Ti substituting for Al at the Σ3 (111)[1-10] symmetric tilt grain boundary in CsCl-type NiAl, 3.52 solute atoms per nm² by r2SCAN + Landauer transport (remark: this method missed its lab check on pure metals' clean boundaries; may not be converged) => impurity-induced excess boundary resistance (resistance × area) 0.23 fΩ m², ASR (area-specific resistance) 0.929 fΩ m², average probability of electron reflection 50.1 %, area-normalized Landauer conductance 0.5389 ×10¹⁵ S/m²
S substituting for Si at the Σ9 (221)[1-10] symmetric tilt grain boundary in fluorite CoSi2, solute coverage 2.36 atoms/nm² by LAK + Landauer transport (remark: the same calculation in r2SCAN missed its lab check on pure metals' clean boundaries; may not be converged) => impurity-induced excess boundary resistance (resistance × area) -0.15 fΩ m², ASR (area-specific resistance) 1.90 fΩ m², average probability of electron reflection 60.5 %, area-normalized Landauer conductance 0.3183 ×10¹⁵ S/m²
Ru at the Σ3 (112)[1$\bar{1}$0] symmetric tilt grain boundary (coherent twin) in bcc Mo, substitutional at Mo site, 8.22 solute atoms/nm² by LAK + Landauer transport (remark: the same calculation in r2SCAN missed its lab check on pure metals' clean boundaries; the solute changed the boundary's structure; may not be converged) => impurity-induced excess boundary resistance (resistance × area) 0.133 fΩ m², ASR (area-specific resistance) 0.810 fΩ m², average probability of electron reflection 48.3 %, area-normalized Landauer conductance 0.5961 ×10¹⁵ S/m²
O-decorated (20$\bar{2}$1)[1$\bar{2}$10] symmetric tilt grain boundary in hcp Ru, interstitially segregated, 1.39 solute atoms per square nanometre by LAK + Landauer transport (remark: the same calculation in r2SCAN missed its lab check on pure metals' clean boundaries; may not be converged) => impurity-induced excess boundary resistance (resistance × area) 0.061 fΩ m², ASR (area-specific resistance) 0.527 fΩ m², average probability of electron reflection 44.3 %, area-normalized Landauer conductance 0.8392 ×10¹⁵ S/m²
S substituting for Al at the Σ11 (113)[1-10] symmetric tilt grain boundary in L12 Al3Sc, solute coverage 1.81 atoms/nm² by LAK + Landauer transport (remark: the same calculation in r2SCAN missed its lab check on pure metals' clean boundaries; may not be converged) => impurity-induced excess boundary resistance (resistance × area) 0.080 fΩ m², ASR (area-specific resistance) 1.85 fΩ m², average probability of electron reflection 51.4 %, area-normalized Landauer conductance 0.2774 ×10¹⁵ S/m²
H at the asymmetric 104° grain boundary (2 -3 5)/(-1 0 -1) in MnP-type NiSi, lowest configuration found in the search, areal density 3.16 solute atoms/nm² by r2SCAN + Landauer transport (remark: this method missed its lab check on pure metals' clean boundaries; the solute changed the boundary's structure; may depend on the cell's size; may not be converged) => impurity-induced excess boundary resistance (resistance × area) -0.201 fΩ m², ASR (area-specific resistance) 1.74 fΩ m², mean electron reflection probability for incidence from the (2 $\bar{3}$ 5) grain 49.1 %, mean electron reflection probability for incidence from the ($\bar{1}$ 0 $\bar{1}$) grain 52.9 %, area-normalized Landauer conductance 0.2938 ×10¹⁵ S/m²
C at the Σ27 (115)[1-10] symmetric tilt grain boundary in fcc Cu, interstitially segregated, 1.0 solute atoms per square nanometre by PBEsol + Landauer transport (remark: the same calculation in r2SCAN missed its lab check on pure metals' clean boundaries; may depend on the cell's size; may not be converged; the boundary changed form in its last relaxation) => impurity-induced excess boundary resistance (resistance × area) 0.112 fΩ m², ASR (area-specific resistance) 0.234 fΩ m², average probability of electron reflection 20.9 %, area-normalized Landauer conductance 0.8956 ×10¹⁵ S/m²
C at the Σ5 (001) twist grain boundary in fcc Rh, interstitial, 1.38 solute atoms per nm² by LAK + Landauer transport (remark: the same calculation in r2SCAN missed its lab check on pure metals' clean boundaries; may not be converged) => impurity-induced excess boundary resistance (resistance × area) 0.031 fΩ m², ASR (area-specific resistance) 0.406 fΩ m², average probability of electron reflection 49.4 %, area-normalized Landauer conductance 1.215 ×10¹⁵ S/m²
Co substituted for Ti at the (011) twin boundary in TiSi$_2$ (C54 structure), solute coverage 3.53 nm⁻², axes a < b < c by LAK + Landauer transport (remark: the same calculation in r2SCAN missed its lab check on pure metals' clean boundaries; the solute hardly binds there; the solute's site lies off the boundary plane; may not be converged) => impurity-induced excess boundary resistance (resistance × area) 1.7 fΩ m², ASR (area-specific resistance) 2.51 fΩ m², average probability of electron reflection 60.7 %, area-normalized Landauer conductance 0.2418 ×10¹⁵ S/m²
B impurity in a Σ7 [$\bar{1}$11](321) symmetric tilt boundary of BCC W, interstitially segregated, 1.06 solute atoms per square nanometre by PBEsol + Landauer transport (remark: the same calculation in r2SCAN missed its lab check on pure metals' clean boundaries; may not be converged) => impurity-induced excess boundary resistance (resistance × area) 0 fΩ m², ASR (area-specific resistance) 1.10 fΩ m², average probability of electron reflection 50.2 %, area-normalized Landauer conductance 0.4549 ×10¹⁵ S/m²
fcc Ir Σ5 (210)[001] symmetric tilt grain boundary with W segregant, substitutional at Ir site, 6.05 solute atoms/nm² by PBEsol with spin–orbit coupling + Landauer transport (remark: the same calculation in r2SCAN missed its lab check on pure metals' clean boundaries; may not be converged) => impurity-induced excess boundary resistance (resistance × area) 0.574 fΩ m², ASR (area-specific resistance) 1.07 fΩ m², average probability of electron reflection 67.7 %, area-normalized Landauer conductance 0.6323 ×10¹⁵ S/m²
Cl substituting for Al at the Σ7 (321)[-111] symmetric tilt grain boundary in CsCl-type RuAl, 3.0 solute atoms per nm² by r2SCAN + Landauer transport (remark: this method missed its lab check on pure metals' clean boundaries; the solute changed the boundary's structure; may not be converged) => impurity-induced excess boundary resistance (resistance × area) 0.56 fΩ m², ASR (area-specific resistance) 1.68 fΩ m², average probability of electron reflection 69.7 %, area-normalized Landauer conductance 0.4149 ×10¹⁵ S/m²